First-principles data

K₂MnNb₆Cl₁₈ [R3̄] | HSE06 hybrid DFT | theoretical bandgap energy: 1.57 eV
Ba₃InSb₃ [Pnma] | r2SCAN+rVV10 | b-axis electron effective mass: 0.14 mₑ | conduction-band effective mass along a: 0.76 mₑ | m_e*[001]: 0.81 mₑ
Rb₂Cu(H₂P₂O₇)₂·2H₂O [P1̄] | r2SCAN+U | convex hull distance ΔE_hull: 3 meV atom⁻¹ | calculated density: 2.74 g/cm³
CsMnTiOF₅ [Imma] | r2SCAN+U shifted to the HSE06 gap | RI (long-wavelength limit): 1.66 | high-frequency dielectric constant: 2.75 | refractive index at 589 nm: 1.70 | Δn (long-wavelength limit): 0.245 | Δn at 589 nm: 0.290 | V-number: 23
C₁₈H₁₄ClNO₃ [P2₁] | r2SCAN+rVV10 | ⟨q_Bader⟩(C): 0.23 e | ⟨q_Bader⟩(H): 0.07 e | ⟨q_Bader⟩(O): -1.19 e | ⟨q_Bader⟩(N): -1.32 e | ⟨q_Bader⟩(Cl): -0.23 e
Au4GaSn5 [Immm] | r2SCAN meta-GGA | average QTAIM atomic volume of Au: 26.4 Å³ | average QTAIM atomic volume of Ga: 20.4 Å³ | average QTAIM atomic volume of Sn: 24.3 Å³
Cs₄CuAgAs₂ [C2/m] | r2SCAN+rVV10 | As 4s electron count per atom (filled states): 1.8 | DOS-weighted average of E − E_VBM over occupied As 4s states: -9.73 eV | As 4p electron count per atom (filled states): 4.6 | DOS-weighted average of E − E_VBM over occupied As 4p states: -1.35 eV
CaLa₂Si₂ [P4/mbm] | HSE06 hybrid DFT | theoretical bandgap energy: 0.00 eV
Fr₂LiGdAt₆ [Fm3̄m] | r2SCAN+rVV10 | NN Li–At separation: 3.02 Å | NN Gd–At separation: 3.11 Å | NN Fr–At separation: 4.33 Å
C12H8N2NaO8P [P-1] | r2SCAN+rVV10 | B/G ratio: 2.19 | v_l: 4.23 km s⁻¹ | v_t: 2.26 km s⁻¹ | Debye velocity: 2.52 km s⁻¹ | characteristic Debye temperature Θ: 347 K | κ_min: 1.0 W/(m K)
Y₆InAs₂Te₃ [C2/m] | r2SCAN+rVV10 | average QTAIM atomic volume of Y: 16.8 Å³ | average QTAIM atomic volume of In: 39.8 Å³ | average QTAIM atomic volume of As: 34.8 Å³ | average QTAIM atomic volume of Te: 40.6 Å³
RbCoRhCl₆ [C2] | r2SCAN+U+rVV10 | N_v at 300 K: 2.4e+20 cm^-3 | splitting between the top valence band and the next same-spin band: 0.02 eV | energy separation between the spin-up and spin-down valence-band maxima: 0.04 eV
RbPbZnBr5 [C2/c] | r2SCAN+rVV10 | Rb 4p electron count per atom (filled states): 6.0 | DOS-weighted average of E − E_VBM over occupied Rb 4p states: -9.66 eV | Pb 6s electron count per atom (filled states): 2.0 | DOS-weighted average of E − E_VBM over occupied Pb 6s states: -6.47 eV | Pb 6p electron count per atom (filled states): 1.4 | Zn 3d electron count per atom (filled states): 10
Sr₂TiO(AsO₄)₂ [Cc] | r2SCAN meta-GGA | elastic tensor component C46: -2.3 GPa
LiPbMnCl₆ [P3̄1c] | r2SCAN+U | Li-site V_zz: 0.00 ×10²¹ V/m² | Pb-site V_zz: -2.33 ×10²¹ V/m² | electric field gradient asymmetry η at the lead nucleus: 0.00 | Mn-site V_zz: -0.11 ×10²¹ V/m² | electric field gradient asymmetry η at the manganese nucleus: 0.00 | Mn quadrupolar coupling magnitude: 0.865 MHz
LiNp₅S₈ [P1] | r2SCAN meta-GGA | E_f: -2.09 eV per atom
Y₃Ag₃In₈ [Immm] | r2SCAN meta-GGA | free-carrier plasma frequency: 2.90 eV | r.m.s. Fermi speed: 4.54 ×10⁵ m/s | ρλ: 29.4 ×10⁻¹⁶ Ω m² | lowest free-carrier plasma energy: 2.79 eV | maximum plasma frequency: 3.06 eV | resistivity–mean free path product along the best axis: 27.4 ×10⁻¹⁶ Ω m²
Cu₂MnInS₄ [I4̄2m] | r2SCAN meta-GGA | ⟨q_Bader⟩(Cu): 0.60 e | ⟨q_Bader⟩(Mn): 1.22 e | ⟨q_Bader⟩(In): 1.32 e | ⟨q_Bader⟩(S): -0.93 e
La2Ag2Sn3 [Cmcm] | r2SCAN meta-GGA | unscreened plasma energy of the conduction electrons: 2.36 eV | lowest of the three principal unscreened plasma energies: 1.64 eV | position of the lowest plasmon resonance: 12.35 eV | solar absorptance α_s (opaque): 48 % | daylight transmission at 10 nm thickness: 22 % | spectral width of the hyperbolic regime: 0.00 eV
Sc₂ZrFe [Cmcm] | r2SCAN meta-GGA | Sc-site V_zz: -0.92 ×10²¹ V/m² | electric field gradient asymmetry η at the scandium nucleus: 0.91 | Sc quadrupolar coupling magnitude: 4.87 MHz | maximum scandium nuclear quadrupole resonance (NQR) frequency: 0.952 MHz | Zr-site V_zz: -5.08 ×10²¹ V/m² | electric field gradient asymmetry η at the zirconium nucleus: 0.80
C₁₆H₁₄CdN₆ [P2₁/c] | r2SCAN meta-GGA | r2SCAN band gap without spin-orbit coupling: 2.13 eV
MgZr₂In [I4/mmm] | r2SCAN meta-GGA | Mg-site V_zz: -1.86 ×10²¹ V/m² | electric field gradient asymmetry η at the magnesium nucleus: 0.01 | Mg quadrupolar coupling magnitude: 8.97 MHz | maximum magnesium nuclear quadrupole resonance (NQR) frequency: 2.69 MHz | Zr-site V_zz: 4.29 ×10²¹ V/m² | electric field gradient asymmetry η at the zirconium nucleus: 0.03
BaCaSiS4 [P21/m] | r2SCAN+rVV10 | effective mass of holes in the b direction: 0.51 mₑ | hole effective mass along a direction 5° from [101]: 2.9 mₑ | hole effective mass along a direction 10° from [101̄]: 7.7 mₑ
Sc3N2S [P63/mmc] | r2SCAN meta-GGA | product of resistivity and electron mean free path along the least favourable axis: 476 ×10⁻¹⁶ Ω m²